First-principles data

| compound | space group | method | remark | conduction-band effective mass [m_0] |
|---|---|---|---|---|
| SrHN | I4mm | optB88-vdW | - | 0.29 |
| Pb₂SnSTe₂ | P3m1, No. 156 | vdW-DF3-opt2 | - | 0.12 |
| Al6P2AsSb3 | P3m1 | PBEsol | doubtful: the gap is so narrow that the bands may be inverted | 0.23 |
| Ca₂AuP | Fm3̄m, No. 225 | PBEsol | doubtful: the gap is so narrow that the bands may be inverted | 0.14 |